First-principles data

Crystal, Case, Method, Remark, Isotropic ⁶⁹Ga hyperfine coupling [MHz], Principal ⁶⁹Ga hyperfine value (smallest in size) [MHz], Principal ⁶⁹Ga hyperfine value (middle in size) [MHz], Principal ⁶⁹Ga hyperfine value (largest in size) [MHz]
amorphous In-Ga-Zn-O (In:Ga:Zn = 1:3:2), "Ga atom (neighbours O at 1.82, 1.85, 1.86 and 1.92 Å; nearest metal In at 3.01 Å; 4.53 Å from the defect) at an O vacancy (charge +1; the missing O was bonded to 2 In, 1 Ga and 1 Zn; nearest metals In at 2.0 Å, In at 2.0 Å, Ga at 2.2 Å, Zn at 2.5 Å and Zn at 3.6 Å)", LAK on r2SCAN geometries, not checked against measurements; a learned potential made the glass; the isotropic part lacks core polarization; this form is never the stable one in HSE06, 147, 140, 141, 160